[LAK] L12 Au₃Cu, relaxed using the r2SCAN functional: ballistic conductance per area (across the (001) plane) = 0.748 ×10¹⁵ S/m², ballistic conductance per area (across the (110) plane) = 0.791 ×10¹⁵ S/m², ballistic conductance per area (across the (111) plane) = 0.772 ×10¹⁵ S/m²
[RPBE] CaCu4In in F-43m (remark: not checked against measurements): ballistic conductance per area (across the (001) plane) = 0.599 ×10¹⁵ S/m², ballistic conductance per area (across the (110) plane) = 0.645 ×10¹⁵ S/m², ballistic conductance per area (across the (111) plane) = 0.636 ×10¹⁵ S/m², ballistic conductance per area (mean over all planes) = 0.627 ×10¹⁵ S/m²
[LAK] orthorhombic Pb₂Pd₃Te₂ in Pmmn, No. 59, r²SCAN meta-GGA geometry, axes labelled b, c, a from longest to shortest: ballistic conductance per area (across the (111) plane) = 0.214 ×10¹⁵ S/m²
[LAK] orthorhombic CoMo₂B₂ in Immm, No. 71, crystal structure from r²SCAN, cell edges a, b, c in order of increasing length: ballistic conductance per area (across the (001) plane) = 0.589 ×10¹⁵ S/m², ballistic conductance per area (across the (100) plane) = 0.739 ×10¹⁵ S/m², ballistic conductance per area (across the (010) plane) = 0.843 ×10¹⁵ S/m², ballistic conductance per area (across the (110) plane) = 0.765 ×10¹⁵ S/m², ballistic conductance per area (across the (101) plane) = 0.721 ×10¹⁵ S/m², ballistic conductance per area (across the (011) plane) = 0.780 ×10¹⁵ S/m²
[r²SCAN] cubic NbSrO₃, relaxed using the r2SCAN functional: ballistic conductance per area (across the (001) plane) = 0.451 ×10¹⁵ S/m², ballistic conductance per area (across the (110) plane) = 0.516 ×10¹⁵ S/m², ballistic conductance per area (across the (111) plane) = 0.532 ×10¹⁵ S/m²
[LAK] orthorhombic Y₂B₃C₂ in Cmmm, No. 65, r²SCAN meta-GGA geometry, axes labelled b, c, a from longest to shortest: ballistic conductance per area (across the (001) plane) = 0.458 ×10¹⁵ S/m², ballistic conductance per area (across the (100) plane) = 0.488 ×10¹⁵ S/m², ballistic conductance per area (across the (010) plane) = 0.631 ×10¹⁵ S/m², ballistic conductance per area (across the (110) plane) = 0.500 ×10¹⁵ S/m², ballistic conductance per area (across the (101) plane) = 0.479 ×10¹⁵ S/m², ballistic conductance per area (across the (011) plane) = 0.472 ×10¹⁵ S/m²
[HSE] MgHg2 in I4/mmm, r2SCAN structure: ballistic conductance per area (across the (001) plane) = 0.487 ×10¹⁵ S/m², ballistic conductance per area (across the (100) plane) = 0.612 ×10¹⁵ S/m², ballistic conductance per area (across the (110) plane) = 0.627 ×10¹⁵ S/m², ballistic conductance per area (across the (101) plane) = 0.607 ×10¹⁵ S/m², ballistic conductance per area (across the (111) plane) = 0.628 ×10¹⁵ S/m²
[HSE] Ca2InN in Cmcm, r2SCAN structure, axes a < c < b: ballistic conductance per area (across the (111) plane) = 0.279 ×10¹⁵ S/m²
[GGA-PBEsol] orthorhombic Sn₆Zn₃Ca₂ in Cmcm, No. 63, geometry optimized at the r²SCAN level, axis convention c < a < b: ballistic conductance per area (across the (111) plane) = 0.261 ×10¹⁵ S/m²
[HSE] orthorhombic Au₄Zr in Pnma, No. 62, geometry optimized at the r²SCAN level, axis convention b < a < c: ballistic conductance per area (across the (001) plane) = 0.311 ×10¹⁵ S/m², ballistic conductance per area (across the (100) plane) = 0.316 ×10¹⁵ S/m², ballistic conductance per area (across the (010) plane) = 0.429 ×10¹⁵ S/m², ballistic conductance per area (across the (110) plane) = 0.386 ×10¹⁵ S/m², ballistic conductance per area (across the (101) plane) = 0.314 ×10¹⁵ S/m², ballistic conductance per area (across the (011) plane) = 0.413 ×10¹⁵ S/m²
[LAK] orthorhombic Ni₅LaP₃ in Cmcm, No. 63, r²SCAN meta-GGA geometry, axes labelled b, c, a from longest to shortest: ballistic conductance per area (across the (111) plane) = 0.458 ×10¹⁵ S/m²
[HSE] zvyagintsevite (PbPd₃), relaxed using the r2SCAN functional: ballistic conductance per area (across the (001) plane) = 0.136 ×10¹⁵ S/m², ballistic conductance per area (across the (110) plane) = 0.142 ×10¹⁵ S/m², ballistic conductance per area (across the (111) plane) = 0.143 ×10¹⁵ S/m²